crystal, system, theory, r(Sn–N) for the bond being broken [Å], bond order (Mayer) of the Sn–N bond undergoing cleavage, r(B–H) for the bond being broken [Å], bond order (Mayer) of the B–H bond undergoing cleavage, d(Sn–H) of the forming bond [Å], MBO of the forming Sn–H bond
the transition state of the gas-phase ligand exchange Sn(N(CH3)2)4 + BH3 → SnH(N(CH3)2)3 + BH2N(CH3)2, singlet path, ωB97X-D3(BJ), 2.60, 0.15, 1.57, 0.36, 1.78, 0.58